Calculated properties

Formula; Symmetry; System; Theory; Remark; Result
α-arsenic telluride; C2/m; Cr substituting for As (Cr(As)), 4i site, CN = 6 (Te), d_avg = 2.87 Å, optimal growth limit for incorporation, with μ_Cr − μ_Cr(elemental) = -1.18 eV and μ_As − μ_As(elemental) = 0 eV; r2SCAN+rVV10 with HSE06 band edges; not checked against measurements; "formation energy at the VBM for charge state 0 -0.02 eV; formation energy ΔEf with the Fermi level at the center of the bandgap -0.02 eV"
pristine Rh(111); -; "C atom (in C5H5Ru; bonded to H, 2 C and Ru; one of 5 alike) of the adsorbed product of the step RuCp2 → Ru(C5H5)* + C5H5*, surface coverage 1.01 nm⁻²"; r2SCAN ΔSCF on r2SCAN+rVV10 geometries; "not checked against measurements; the product may have lower forms"; "C 1s CLS (reference: C bonded to H, 2 C and Ru in RuCp2 gas, adsorbate-free surface WF added) -0.43 eV; initial-state part of the C 1s shift (relative to C bonded to H, 2 C and Ru in gaseous RuCp2, after adding the adsorbate-free surface's work function) 1.77 eV; final-state (screening) part of the C 1s shift (relative to C bonded to H, 2 C and Ru in gaseous RuCp2, after adding the adsorbate-free surface's work function) -2.20 eV"